First-principles data

optB88-vdW//r2SCAN+rVV10 run on bare TiN(100) slab, reaction Ru(PhEt)(Et-chd) → Ru(PhEt)* + Et-chd* (Ru(PhEt)(Et-chd) = (1-ethyl-1,4-cyclohexadiene)(ethylbenzene)ruthenium) at a full inhibitor layer of aniline (bound by aniline → C6H6N* + ½ H2; 4.5 per nm²), less one molecule per cell,, 1.78 nm² cell (remark: not checked against measurements; a higher saddle may lie on the way; from a constrained structure, not a true saddle; its electronic state is in doubt) finished: activation barrier relative to the adsorbed state = 2.57 eV
rev-vdW-DF2 run on β-Si3N4(0001) covered with NH2 (6.0 nm⁻²) and NH (6.0 nm⁻²), band of the bend of NH bonded to two Si (the highest in wavenumber of 3 such; one mode per cell) at the reacting site after the step N-H* + SiMe2(NMe2)2 → N-SiMe2(NMe2)* + HNMe2, 1.5 nm² cell (remark: not checked against measurements; the product may have lower forms) finished: IR band intensity per simulation cell (electric field along the surface normal) = 89 km/mol
r2SCAN+rVV10 run on bare cobalt(0001), reaction CoCp2 → C10H9Co* + H* (by C-H scission; CoCp2 = bis(cyclopentadienyl)cobalt) at a full inhibitor layer of aniline (bound by aniline → C6H6N* + ½ H2; 2.0 per nm²), 1.47 nm² cell (remark: not checked against measurements; its electronic state is in doubt; the inhibitors move aside, over an unknown barrier) finished: reaction energy to the adsorbed products, relative to the separated reactants = -1.10 eV
scalar-relativistic PBE0 run on an isolated pair of neutral N and Rh atoms, lowest electronic state found, spin-unrestricted (remark: unlike r2SCAN's) finished: net unpaired electron count at an internuclear distance of 0.6 Å = 0.00
r2SCAN+rVV10 run on H-terminated Si(001)-(2×1) except at the reaction site, reaction Cl* + H* → HCl(g) (recombinative desorption) with one atom from each of two neighbouring top atoms that aren't dimerised (GeH-Cl and GeH-H), 2.36 nm² cell (remark: not checked against measurements; the surface rearranged as it relaxed) finished: E_rxn to fully separated products = 0.45 eV, reaction energy with products still adsorbed = 0.32 eV, desorption energy of the gaseous product = 0.13 eV
r2SCAN+rVV10 run on ZrO2:Y (Pca2₁, 6.25% cation-site substitution, 1.56% of O sites vacant for charge balance), (001) film at -2% biaxial strain, one quasi-random Zr30Y2O63 cell (remark: not checked against measurements) finished: a-axis length = 5.175 Å, b-axis lattice parameter = 4.975 Å, c lattice parameter = 5.182 Å
HSE06 on r2SCAN geometries run on N-doped Si (Fd-3m, 3.12 at.% substitutional N, 1.5×10²¹ cm⁻³), periodic array of neutral dopants, at the undoped r2SCAN lattice, site symmetry 3m, no spin-orbit coupling (remark: not checked against measurements; another form is close in energy, and other methods may prefer it) finished: N share of the CB edge = 5.6 %, energy of the minority-spin conduction band edge relative to the majority-spin edge = -0.285 eV
transition-state theory on rev-vdW-DF2//r2SCAN+rVV10 run on a-SiO2 with an OH site density of 4.1 sites/nm², bis(cyclopentadienyl)dimethylhafnium adsorbed on a full inhibitor layer of acetic acid (bound by AcOH + OH* → C2H3O2* + H2O; 3.4 per nm²), 1.45 nm² cell (remark: not checked against measurements; one patch of a glass that a learned potential made; the slab has a lower form; with estimated vibrations) finished: Arrhenius activation energy of molecular desorption at 250 °C = 0.58 eV, base-10 logarithm of the rate constant for desorption of the intact molecule in s⁻¹ at 150 °C = 10.9, base-10 logarithm of the rate constant for desorption of the intact molecule in s⁻¹ at 250 °C = 12.2, base-10 logarithm of the rate constant for desorption of the intact molecule in s⁻¹ at 350 °C = 13.1
LAK on r2SCAN geometries run on amorphous In-Ga-Zn oxide (In:Ga:Zn = 1:1:2), O atom (bonded to 2 In and 2 Zn; to 1 In and 2 Zn without the defect; 3.10 Å from the defect) at an O vacancy holding one H (charge +1; as H on metal; the missing O was bonded to 1 In, 1 Ga and 2 Zn; nearest metals Zn at 1.9 Å, Ga at 1.9 Å, In at 2.2 Å, Zn at 2.4 Å and In at 3.4 Å) (remark: such values missed their lab check; a learned potential made the glass) finished: NQCC C_Q for ¹⁷O = -2.13 MHz
rev-vdW-DF2 run on H at a subsurface interstitial site of Al-terminated Al3Ta(110), 1.4 H atoms/nm², most stable site 2.15 to 4.3 Å deep finished: height of the hydrogen atom over the uppermost atoms of the pristine surface = -3.80 Å, shortest H–Ta distance = 1.83 Å, shortest H–Al distance = 1.93 Å, Bader charge of the hydrogen atom = -1.08 e
ωB97M-V/SMD//B3LYP-D4 run on first transition state in the aqueous cleavage of the Ge-N bond of Ge(OH)3-NH2 (a cluster model of the oxidised surface of a nitride of Ge) by OH⁻, 3 further explicit waters, etchant at 1 mol/L, associative path; at this point: Ge-O forms and H transfer finished: Wiberg bond order (WBO) of the germanium–nitrogen bond to the leaving group = 0.78, partial charge on the central Ge from IAO population analysis = 1.67 e, IAO partial charge of the leaving nitrogen atom = -0.96 e, forming-bond Ge–O Wiberg index = 0.28
ωB97M-V/C-PCM//B3LYP-D4 with no outer waters and a literature proton hydration energy run on the aqueous equilibrium [SrCl(H2O)7]⁺ ⇌ [SrCl(OH)(H2O)5] + H2O + H⁺ (remark: the same calculation in ωB97M-V/SMD missed its lab check) finished: dissociation constant (pKa, 25 °C) = 14.8
HSE run on HfO2/SiO2 bilayer on Si(110), Si dangling bond (backed by three Si, a centre of the Pb family) near the interface, 0.9 Å into the Si from interface 4, the lower (110) face of Si against SiO2 (remark: one site in one model; this method missed its lab check) finished: one third of the trace of the 29Si hyperfine tensor A, atom with the most spin, charge state 0 = -231.4 MHz
r2SCAN-D4//ωB97X-D3(BJ) run on reactant complex of the gas-phase abstraction Ni(tmeda)Cl2 + H → Ni(tmeda)Cl + HCl, doublet; tmeda: tetramethylethylenediamine (remark: not checked against measurements) finished: relative enthalpy at 298 K (vs. separated reactants) = -138.6 kJ/mol
HSE06 on r2SCAN geometries run on a-InGaZnO (In:Ga:Zn = 5:1:3), O atom (bonded to 2 In and 2 Zn at 2.01 to 2.15 Å), defect-free, quenched sample 3 (remark: such values missed their lab check; a learned potential made the glass) finished: NQCC C_Q for ¹⁷O = -2.40 MHz
ωB97M-V/SMD//B3LYP-D4 with no outer waters run on [Co(C2H7NO)(OH)(H2O)3]+ in aqueous media, octahedral, quartet, ligand bound by 1 alcohol OH and 1 amine N, protonated at coordinated alcohol O; ligand, in any protonation state: ethanolamine finished: Co–N(amine) Wiberg bond index = 0.21, Wiberg bond order from Co to the ligand's alcohol OH = 0.12, Wiberg index W_Co–OH = 0.34, Co–Ow Wiberg bond index (min) = 0.12, Co–H₂O Wiberg bond order (highest value) = 0.13
HSE run on hexagonal boron nitride, (H_i + H_i) complex, at the measured lattice, charge -1, spin 1/2, about C2h symmetry, nucleus: N with 3 B at 1.43 to 1.49 Å, 2.25 Å from the atom with the most spin, mean of 4 alike (remark: this charge is never the stable one) finished: p contribution to the site's PAW-sphere spin magnetisation = 0.021 electrons
DD-PBE0 on HSE06 geometries run on gallium nitride, Ga_N, charge -1, spin 1/2, about Cs symmetry, nucleus: Ga with 3 N at 1.93 to 1.96 Å and 1 Ga at 2.26 Å, 2.26 Å from the atom with the most spin finished: e²qQ/h for ⁶⁹Ga = -8.06 MHz, integrated spin magnetization in the atom's Voronoi volume = 0.160 electrons
transition-state theory on optB88-vdW//r2SCAN+rVV10 run on bare tungsten(110), Mo(CO)6 adsorbed on a full inhibitor layer of 1,3-dimethylimidazol-2-ylidene (bound by IMe → C5H7N2* + ½ H2; 3.4 per nm²), less one molecule per cell,, 1.48 nm² cell, gas at 10 Pa (remark: not checked against measurements; the adsorbed molecule has taken so much charge that it has all but reacted; with estimated vibrations) finished: log10 of the equilibrium fractional coverage of the molecular (non-dissociated) precursor state at 250 °C, ignoring its reactions = 0.0
r2SCAN + Landauer transport run on bcc V(110) / bcc Mo(110) junction, listed from the bottom up, strained by up to 2.8%, close-packed rows parallel (remark: this method missed its lab check; an idealized interface) finished: RA product = 0.573 fΩ m², average probability that an electron coming from the lower V is reflected = 59.0 %, R̄ (incident from top Mo) = 34.3 %, specific Landauer conductance (per unit area) = 0.8150 ×10¹⁵ S/m²
r²SCAN run on 4H-SiC (space group P63mc), Cl on C's site next to a vacancy of C, on the hexagonal site of C and the hexagonal site of C, net spin 1 μB at charge +2 and 0 μB at charge +1, in a metastable form at charge +2 (remark: such barriers missed their lab check, and real ones can be far lower) finished: ΔEb for electron capture, q = +2 (classical, from potential energy curves along the configuration coordinate) = 1.15 eV, non-radiative electron-capture barrier by Marcus theory, starting from charge state +2 = 0.74 eV, classical activation energy for hole capture at charge +1, from the CC diagram = 0.21 eV, Marcus barrier for valence-band hole capture by the +1 charge state = 0.11 eV
ωB97M-V//PBE0-D3(BJ) run on gas-phase reaction SiBr2I2 → SiBr2 + I2 (remark: this method missed its lab check on main-group barriers; spin-contaminated) finished: enthalpy barrier at 298 K for one step = 313.0 kJ/mol
ωB97M-V//ωB97X-D3(BJ) run on gaseous AsF4, name: arsenic tetrafluoride finished: F 2p contribution to the orbital occupied by the extra electron at the optimized anion geometry = 54 %, As 4s contribution to the orbital occupied by the extra electron at the optimized anion geometry = 26 %, As 4p contribution to the orbital occupied by the extra electron at the optimized anion geometry = 17 %, RMS radius of the excess-electron orbital in the relaxed anion = 1.8 Å
PW6B95-D3(BJ)//ωB97X-D3(BJ) (ωB97X-V for some structures) run on the gas-phase ligand exchange MoOCl4 + AlH3 → MoH(O)Cl3 + AlH2Cl (remark: not checked against measurements) finished: enthalpy of the singlet transition state for step 2 of 2 relative to the separated reactants at 298 K = -96.8 kJ/mol